| Crystal | Theory | Energy of mixing from Au and Pd in the Fm-3m structure [meV/atom] |
|---|---|---|
| L10 PdAu | PBE | -79.47 |